Computed values

Within PET-OMat-S (machine-learned potential), LiSc (C2/m) is found to have an alloy formation energy referenced to the P63/mmc phases of scandium and lithium of 193.1 meV atom⁻¹.